Simulation summary

## HZO [Pc], Ga-F pair ($\mathrm{Ga_{Hf}}$–$\mathrm{F_{O}}$), polar orthorhombic phase, Hf and Zr in alternate (001) planes, charge -1, spin 1/2, on the O site with 2 Hf and 1 Zr at a mean 2.11 Å, about C1 symmetry, nucleus: O with 2 Zr at 2.07 to 2.14 Å and 1 Hf at 2.10 Å, 2.77 Å from the atom with the most spin
HSE06 results
remark: this charge is never the stable one
smallest-magnitude principal value of the ¹⁷O hyperfine tensor: -38.6 MHz
principal component of A(¹⁷O) with the second-largest magnitude: -38.6 MHz
¹⁷O HFC principal value A$_{ii}$ (greatest in magnitude): -49.8 MHz
core spin-polarisation contribution to A$_{iso}$(¹⁷O): 2.21 MHz

## corundum (alumina), Ge-C pair ($\mathrm{Ge_{Al}}$–$\mathrm{C_{O}}$), charge +1, spin 1, about C1 symmetry, nucleus: O with 4 Al at 1.86 to 2.04 Å, 2.57 Å from the atom with the most spin
HSE06 results
smallest-magnitude principal value of the ¹⁷O hyperfine tensor: -11.1 MHz
principal component of A(¹⁷O) with the second-largest magnitude: -11.5 MHz
¹⁷O HFC principal value A$_{ii}$ (greatest in magnitude): -30.1 MHz
core spin-polarisation contribution to A$_{iso}$(¹⁷O): 4.88 MHz

## polar orthorhombic hafnium oxide [Pca2$_1$], Sc-for-Hf substitution ($\mathrm{Sc_{Hf}}$), charge 0, spin 1/2, about C1 symmetry, nucleus: O with 2 Hf at 2.02 to 2.11 Å and 1 Sc at 2.16 Å, 2.68 Å from the atom with the most spin
HSE06 results
remark: a lower, rearranged state exists; the electron may be partly the host's own
smallest-magnitude principal value of the ¹⁷O hyperfine tensor: 1.18 MHz
principal component of A(¹⁷O) with the second-largest magnitude: 1.41 MHz
¹⁷O HFC principal value A$_{ii}$ (greatest in magnitude): -19.4 MHz
core spin-polarisation contribution to A$_{iso}$(¹⁷O): 5.64 MHz

## cubic Y2O3 [Ia-3], Ge on Y's site next to N on O's site, charge -1, spin 1/2, on the Y site with 6 O at a mean 2.28 Å, about C1 symmetry, nucleus: O with 1 Ge at 1.91 Å and 3 Y at 2.32 to 2.40 Å, 1.91 Å from the atom with the most spin
HSE06 results
remark: this charge is never the stable one
smallest-magnitude principal value of the ¹⁷O hyperfine tensor: -46.8 MHz
principal component of A(¹⁷O) with the second-largest magnitude: -47.0 MHz
¹⁷O HFC principal value A$_{ii}$ (greatest in magnitude): -84.3 MHz
core spin-polarisation contribution to A$_{iso}$(¹⁷O): 9.26 MHz

## β-gallium oxide [C2/m], vacancy-Ca pair ($\mathrm{V_{Ga}}$–$\mathrm{Ca_{Ga}}$), charge -1, spin 1/2, on the Ga site with 4 O at a mean 1.84 Å and the Ga site with 6 O at a mean 2.00 Å, about C1 symmetry, nucleus: O with 1 O at 1.30 Å and 1 Ga at 1.97 Å, 1.3 Å from the atom with the most spin
HSE06 results
smallest-magnitude principal value of the ¹⁷O hyperfine tensor: 35.1 MHz
principal component of A(¹⁷O) with the second-largest magnitude: 40.6 MHz
¹⁷O HFC principal value A$_{ii}$ (greatest in magnitude): -210 MHz
core spin-polarisation contribution to A$_{iso}$(¹⁷O): 68.3 MHz

## α-quartz silica [P3$_2$21], S-B pair ($\mathrm{S_{O}}$–$\mathrm{B_{Si}}$), charge 0, spin 1/2, about C1 symmetry, nucleus: O with 1 B at 1.37 Å and 1 Si at 1.60 Å, 2.96 Å from the atom with the most spin
HSE06 results
smallest-magnitude principal value of the ¹⁷O hyperfine tensor: -0.18 MHz
principal component of A(¹⁷O) with the second-largest magnitude: -0.18 MHz
¹⁷O HFC principal value A$_{ii}$ (greatest in magnitude): -11.6 MHz
core spin-polarisation contribution to A$_{iso}$(¹⁷O): 2.92 MHz

## monoclinic zirconia [P2$_1$/c], Os-for-Zr substitution ($\mathrm{Os_{Zr}}$), charge +1, spin 3/2, about C1 symmetry, nucleus: O with 1 Os at 1.94 Å and 2 Zr at 2.12 to 2.13 Å, 1.94 Å from the atom with the most spin
HSE06 results
smallest-magnitude principal value of the ¹⁷O hyperfine tensor: -2.88 MHz
principal component of A(¹⁷O) with the second-largest magnitude: 3.67 MHz
¹⁷O HFC principal value A$_{ii}$ (greatest in magnitude): -11.1 MHz
core spin-polarisation contribution to A$_{iso}$(¹⁷O): 3.88 MHz

## rutile GeO2 [P42/mnm], Si on Ge's site next to a vacancy of O, charge +1, spin 1/2, about C2v symmetry, nucleus: O with 3 Ge at 1.88 to 1.90 Å, 1.9 Å from the atom with the most spin, mean of 4 alike
HSE06 results
remark: this charge is never the stable one
smallest-magnitude principal value of the ¹⁷O hyperfine tensor: -42.5 MHz
principal component of A(¹⁷O) with the second-largest magnitude: -42.8 MHz
¹⁷O HFC principal value A$_{ii}$ (greatest in magnitude): -58.3 MHz
core spin-polarisation contribution to A$_{iso}$(¹⁷O): 3.33 MHz

## zircon-type hafnium silicate, Cu-for-Hf substitution ($\mathrm{Cu_{Hf}}$), charge -1, spin 1, about C2v symmetry, nucleus: O with 1 Si at 1.63 Å and 2 Hf at 2.13 to 2.29 Å, 4.44 Å from the atom with the most spin, mean of 2 alike
HSE06 results
smallest-magnitude principal value of the ¹⁷O hyperfine tensor: -0.51 MHz
principal component of A(¹⁷O) with the second-largest magnitude: -0.55 MHz
¹⁷O HFC principal value A$_{ii}$ (greatest in magnitude): -4.13 MHz
core spin-polarisation contribution to A$_{iso}$(¹⁷O): 0.90 MHz

## MgO [Fm-3m], B on Mg's site next to Ti on Mg's site, charge +2, spin 1/2, about C1 symmetry, nucleus: O with 1 Ti at 2.09 Å and 5 Mg at 2.11 to 2.12 Å, 2.09 Å from the atom with the most spin
HSE06 results
smallest-magnitude principal value of the ¹⁷O hyperfine tensor: 4.67 MHz
principal component of A(¹⁷O) with the second-largest magnitude: 5.13 MHz
¹⁷O HFC principal value A$_{ii}$ (greatest in magnitude): -7.05 MHz
core spin-polarisation contribution to A$_{iso}$(¹⁷O): 1.87 MHz

## wurtzite ZnO [P63mc], Cr on Zn's site, charge +1, spin 3/2, about Cs symmetry, nucleus: O with 1 Cr at 1.88 Å and 3 Zn at 2.03 to 2.05 Å, 1.88 Å from the atom with the most spin
HSE06 results
smallest-magnitude principal value of the ¹⁷O hyperfine tensor: -0.15 MHz
principal component of A(¹⁷O) with the second-largest magnitude: -2.42 MHz
¹⁷O HFC principal value A$_{ii}$ (greatest in magnitude): 8.06 MHz
core spin-polarisation contribution to A$_{iso}$(¹⁷O): 0.56 MHz

## anatase titanium dioxide [I4$_1$/amd], Cr-for-Ti substitution ($\mathrm{Cr_{Ti}}$), charge 0, spin 1, about C2v symmetry, nucleus: O with 1 Cr at 1.89 Å and 2 Ti at 1.95 to 1.99 Å, 1.89 Å from the atom with the most spin, mean of 2 alike
HSE06 results
smallest-magnitude principal value of the ¹⁷O hyperfine tensor: -2.16 MHz
principal component of A(¹⁷O) with the second-largest magnitude: 5.54 MHz
¹⁷O HFC principal value A$_{ii}$ (greatest in magnitude): 10.1 MHz
core spin-polarisation contribution to A$_{iso}$(¹⁷O): -1.06 MHz